Simulation summary

Zn5S2SeTe2 (space group R3m), +1.5% uniaxial strain along [1-100]; Stillinger-Weber (force field); volume 24 Å³/atom